A surface In atom (bonded to 5 O, and to Cl of the adsorbate; 0.9 Å below the adsorbate-free surface's top heavy atom; one of 2 alike) beside reacted TiCl4 (split into Cl3Ti (on In and O) and Cl (on In)) on bare bixbyite In2O3(111) (coverage 0.56 per nm²) was studied in r2SCAN+rVV10 (remark: other products may be lower), where its minimum bond distance r_min(In–O) equals 2.11 Å, its length of the longest indium–oxygen bond equals 2.27 Å and its substrate–adsorbate bond distance d(In–Cl) equals 2.65 Å.

Within r2SCAN-D4/SMD//B3LYP-D4 with 12 explicit outer waters, the aqueous equilibrium [Ce(H2O)8]³⁺ + C6H4NO2⁻ ⇌ [Ce(C6H4NO2)(H2O)7]²⁺ + H2O (ligand, in any protonation state: picolinate) (remark: the same calculation in ωB97M-V/SMD missed its lab check; the method's mean absolute error on like measurements is 2.9 log units; Ce's f orbital was held fixed, which can move it by several kJ/mol) is found to have a log10 K_assoc at T = 25 °C of 5.9.

An ordered monolayer of the carboxylic acid C13H26O2 (R-COOH → RCOO* + ½ H2, R = dodecyl) on bare (0001)-oriented rhenium surface was studied in optB88-vdW on rev-vdW-DF2 geometries (remark: not checked against measurements; a small difference, which magnifies errors), where its reaction energy per additional molecule as coverage goes from 3.81 to 4.36 nm⁻² (negative if favourable) equals -2.9 eV and its reaction energy per additional molecule as coverage goes from 4.36 to 5.08 nm⁻² (negative if favourable) equals -2.6 eV.

Within r²SCAN, a pair made of Al-site Ca and Al-site Zr (CaAl–ZrAl) in α-Al2O3 (lowest-energy configuration for each charge state) (remark: the supercell may bias an open shell's anisotropy; not checked against measurements) is found to have a lowest of the three principal elastic dipole components, charge +1, Fermi level pinned to the VBM (positive = lattice dilation) of 35.8 eV, a middle of the three eigenvalues of the elastic dipole P, charge state q = +1, Fermi level pinned at the VBM, P > 0 for expansion of 36.2 eV and a maximum principal elastic dipole, charge +1, E_F − E_VBM = 0 (positive for expansion) of 40.2 eV.

Within HISS, a pair made of C-site B and a Si vacancy (BC–VSi) in 4H-SiC (hk configuration, C(h) and Si(k) sites, total magnetic moment 1 μ_B for q = -2 and 0 μ_B for q = -3) (remark: the same atoms are lower as another defect; this method missed its lab check) is found to have a (-2/-3) defect level above the top of the valence band of 3.00 eV and a (-2/-3) defect level below the bottom of the conduction band of 0.68 eV.

Within r2SCAN+rVV10, the reaction Si-H* + SiH2(NHtBu)2 → Si-NHtBu* + SiH3(NHtBu) (ligand's swap with surface hydrogen) on Si(100)-2×1 slab with the dangling bond of every dimer atom saturated by one H (simulation cell of area 1.18 nm²) is found to have a change in outward dipole moment per cell from the initial surface to the transition state of 0.28 e Å, a Hirshfeld atomic charge q of the H reaction center at the transition state of -0.11 e, a Hirshfeld atomic charge q of the N reaction center at the transition state of -0.14 e and an outward dipole of the supercell after the reaction and removal of any gaseous by-product, minus that of the pre-reaction surface of 0.27 e Å.

gaseous Cr(CO)4(OH2) (name: aquatetracarbonylchromium) was studied in G0W0@ωB97X-D3(BJ)//ωB97X-D3(BJ) (remark: not checked against measurements), where its E_B of occupied level 1 (numbered from the HOMO, degenerate levels grouped) equals 7.3 eV, its E_B of occupied level 2 (numbered from the HOMO, degenerate levels grouped) equals 7.5 eV, its E_B of occupied level 3 (numbered from the HOMO, degenerate levels grouped) equals 13.4 eV, its E_B of occupied level 4 (numbered from the HOMO, degenerate levels grouped) equals 13.5 eV, its E_B of occupied level 5 (numbered from the HOMO, degenerate levels grouped) equals 14.5 eV and its E_B of occupied level 6 (numbered from the HOMO, degenerate levels grouped) equals 14.9 eV.

A C atom (bonded to 3 H and C) of intact adsorbed HNEtMe on hydroxylated m-HfO2(-111) slab with 2.3 singly coordinated and 2.3 bridge-bonded OH groups per nm² of surface (coverage = 0.76/nm2) was studied in HSE06 ΔSCF on r2SCAN+rVV10 geometries (remark: its lab check passed, but had no case like this), where its C 1s core ionization energy (relative to the vacuum level of the surface with no adsorbate, calibrated using one experimental peak) equals 289.98 eV.

Within r²SCAN, a pair made of Hf-site Y and an O vacancy (YHf–VO) in zircon-type HfSiO4 (lowest-energy configuration for each charge state) (remark: not checked against measurements) is found to have a lowest of the three principal elastic dipole components, charge -1, Fermi level pinned to the VBM (positive = lattice dilation) of 3.1 eV, a middle of the three eigenvalues of the elastic dipole P, charge state q = -1, Fermi level pinned at the VBM, P > 0 for expansion of 8.8 eV and a maximum principal elastic dipole, charge -1, E_F − E_VBM = 0 (positive for expansion) of 9.3 eV.

Within B3LYP-D4/C-PCM, the second transition state in the aqueous cleavage of the Si-Si bond of Si(OH)F-Si on an edge of a ten-atom cage cut from silicon and capped with H, as on a (100) face (a cluster model of silicon) by OH⁻ with N(CH3)4⁺ (3 further explicit waters, etchant at 1 mol/L, its parts already together, associative path; at this point: Si-Si breaks) is found to have a Si(central)–Si(leaving) bond length of 3.026 Å and a magnitude of the imaginary frequency ν‡ of 61 cm^-1.

Within rev-vdW-DF2//r2SCAN+rVV10, the reaction O-SiCl3* + H2O + pyridine → O-SiCl2(OH)* + pyridine·HCl (co-reactant's ligand exchange; following O-H* + SiCl4 → O-SiCl3* + HCl; the grafted Si is bonded to one O of the surface) on (101)-oriented alpha-cristobalite SiO2 with a silanol number of 4.9 OH/nm2 (all single silanols) (simulation cell of area 1.63 nm²) (remark: r2SCAN+rVV10 missed its lab check on barriers; a higher saddle may lie on the way; the saddle covers only a later part of the step; the saddle covers only part of the step) is found to have a reverse activation energy relative to the adsorbed products of 0.65 eV.

Within PBEsol on HSE06 geometries, a pair made of La-site Ge and La-site Ge (GeLa–GeLa) in hexagonal La2O3 (charge +1, spin 1/2, about C1 symmetry, nucleus: La with 7 O at 2.34 to 2.76 Å, 3.44 Å from the atom with the most spin, mean of 2 alike) (remark: this charge is never the stable one) is found to have a N↑ − N↓ in the atom's Voronoi cell of 0.005 electrons.